Mn2GeCl6 (space group C2/m), spins 90° spiral by rVV10 → magnetization M 0.0 μ_B/atom